| Crystal | Space group | Theory | Net magnetic moment [μB per atom] |
|---|---|---|---|
| NiSeO3 | Pnma | r2SCAN+U | 0.0 |
| Na3MnSiO4(BO3) | P2_1/m, No. 11 | r2SCAN+U | 0.0 |